Simulation summary

| Formula | Symmetry | Functional | Remark | Result |
|---|---|---|---|---|
| SrPdRuGe$_{2}$ | No. 119 | MACE-MPA-0 (machine-learned potential) | - | stiffness matrix element C44 43.78 GPa; Poisson's ratio (Voigt–Reuss–Hill average) 0.278; longitudinal sound velocity v$_{l}$ (polycrystalline) 4.093 km s⁻¹; aggregate shear-wave velocity V$_{S}$ 2.268 km s⁻¹; Debye temperature from elastic wave velocities 277.6 K |
| LiPbNO | R3m | PBEsol | - | stiffness matrix element C44 19.15 GPa; Poisson's ratio (Voigt–Reuss–Hill average) 0.313; longitudinal sound velocity v$_{l}$ (polycrystalline) 3.948 km s⁻¹; aggregate shear-wave velocity V$_{S}$ 2.061 km s⁻¹; Debye temperature from elastic wave velocities 281.4 K |
| RbZnSb | P-6m2 | PET-MAD-S 1.6 (machine-learned potential) | - | stiffness matrix element C44 11.93 GPa; Poisson's ratio (Voigt–Reuss–Hill average) 0.211; longitudinal sound velocity v$_{l}$ (polycrystalline) 3.417 km s⁻¹; aggregate shear-wave velocity V$_{S}$ 2.067 km s⁻¹; Debye temperature from elastic wave velocities 211.2 K |
| AuMg2N | R3m | PET-MAD-S 1.6 (machine-learned potential) | - | stiffness matrix element C44 34.72 GPa; Poisson's ratio (Voigt–Reuss–Hill average) 0.281; longitudinal sound velocity v$_{l}$ (polycrystalline) 4.454 km s⁻¹; aggregate shear-wave velocity V$_{S}$ 2.460 km s⁻¹; Debye temperature from elastic wave velocities 336.4 K |
| SrCaBiSbO$_{6}$ | No. 146 | PBEsol | - | stiffness matrix element C44 51.66 GPa; maximum phonon frequency at Γ (simulation cell) 650.4 1/cm; Poisson's ratio (Voigt–Reuss–Hill average) 0.306; longitudinal sound velocity v$_{l}$ (polycrystalline) 5.559 km s⁻¹; aggregate shear-wave velocity V$_{S}$ 2.941 km s⁻¹; Debye temperature from elastic wave velocities 402.5 K |
| ZrTi$_{3}$Mo$_{6}$Cr$_{2}$ | No. 160 | MACE-MPA-0 (machine-learned potential) | - | stiffness matrix element C44 53.16 GPa; Poisson's ratio (Voigt–Reuss–Hill average) 0.339; longitudinal sound velocity v$_{l}$ (polycrystalline) 5.869 km s⁻¹; aggregate shear-wave velocity V$_{S}$ 2.898 km s⁻¹; Debye temperature from elastic wave velocities 381.7 K |
| Cs$_{2}$PbF$_{2}$Cl$_{2}$ | No. 139 | SevenNet-l3i5 (machine-learned potential) | - | stiffness matrix element C44 6.13 GPa; Poisson's ratio (Voigt–Reuss–Hill average) 0.272; longitudinal sound velocity v$_{l}$ (polycrystalline) 2.800 km s⁻¹; aggregate shear-wave velocity V$_{S}$ 1.567 km s⁻¹; Debye temperature from elastic wave velocities 164.6 K |
| In$_{3}$Ga$_{2}$B$_{2}$P$_{7}$ | No. 160 | PET-OMat-S (machine-learned potential) | - | stiffness matrix element C44 40.85 GPa; Poisson's ratio (Voigt–Reuss–Hill average) 0.276; Vickers hardness (empirical model) 5.866 GPa; longitudinal sound velocity v$_{l}$ (polycrystalline) 5.472 km s⁻¹; aggregate shear-wave velocity V$_{S}$ 3.042 km s⁻¹; Debye temperature from elastic wave velocities 369.1 K |
| RbTaO$_{3}$ | No. 148 | MACE-MPA-0 (machine-learned potential) | - | stiffness matrix element C44 19.35 GPa; Poisson's ratio (Voigt–Reuss–Hill average) 0.289; longitudinal sound velocity v$_{l}$ (polycrystalline) 4.068 km s⁻¹; aggregate shear-wave velocity V$_{S}$ 2.215 km s⁻¹; Debye temperature from elastic wave velocities 286.0 K |
| BaGaSb | No. 156 | PET-OMAD-S (machine-learned potential) | - | stiffness matrix element C44 28.70 GPa; Poisson's ratio (Voigt–Reuss–Hill average) 0.290; longitudinal sound velocity v$_{l}$ (polycrystalline) 3.181 km s⁻¹; aggregate shear-wave velocity V$_{S}$ 1.730 km s⁻¹; Debye temperature from elastic wave velocities 182.8 K |
| ZrPt$_{2}$Ag | No. 123 | PET-OMat-S (machine-learned potential) | - | stiffness matrix element C44 57.44 GPa; Poisson's ratio (Voigt–Reuss–Hill average) 0.353 |
| CaNi3B | P4mm | SevenNet-l3i5 (machine-learned potential) | - | stiffness matrix element C44 24.80 GPa; Poisson's ratio (Voigt–Reuss–Hill average) 0.387; longitudinal sound velocity v$_{l}$ (polycrystalline) 5.683 km s⁻¹; aggregate shear-wave velocity V$_{S}$ 2.438 km s⁻¹; Debye temperature from elastic wave velocities 352.4 K |
| InGa$_{2}$AlSb$_{4}$ | No. 121 | SevenNet-0 (machine-learned potential) | - | stiffness matrix element C44 16.55 GPa; Poisson's ratio (Voigt–Reuss–Hill average) 0.341; Vickers hardness (empirical model) 2.182 GPa; longitudinal sound velocity v$_{l}$ (polycrystalline) 3.452 km s⁻¹; aggregate shear-wave velocity V$_{S}$ 1.695 km s⁻¹; Debye temperature from elastic wave velocities 179.0 K |
| Mn$_{2}$Hg$_{2}$SeTe$_{3}$ | No. 156 | MACE-MPA-0 (machine-learned potential) | not the ground state | stiffness matrix element C44 11.40 GPa; Poisson's ratio (Voigt–Reuss–Hill average) 0.355; longitudinal sound velocity v$_{l}$ (polycrystalline) 3.065 km s⁻¹; aggregate shear-wave velocity V$_{S}$ 1.453 km s⁻¹; Debye temperature from elastic wave velocities 150.6 K |
| In$_{2}$SeS | No. 160 | PET-MAD-S 1.6+D3(BJ) (machine-learned potential) | - | stiffness matrix element C44 10.33 GPa; Poisson's ratio (Voigt–Reuss–Hill average) 0.276 |
| TiRu$_{5}$Al$_{4}$ | No. 123 | PET-MAD-S 1.6 (machine-learned potential) | - | stiffness matrix element C44 101.2 GPa; Poisson's ratio (Voigt–Reuss–Hill average) 0.281; longitudinal sound velocity v$_{l}$ (polycrystalline) 6.407 km s⁻¹; aggregate shear-wave velocity V$_{S}$ 3.537 km s⁻¹; Debye temperature from elastic wave velocities 492.7 K |